HSE06 hybrid DFT predicts that RbKGe2H6 in Pm has a unit-cell edge length a of 4.921 Å, a unit-cell parameter b of 5.568 Å, a lattice constant c of 7.163 Å, a D_calc of 2.485 g/cm³, an avg. NN distance r_NN of 1.875 Å and an angle β between the conventional lattice vectors a and c of 110.1 °.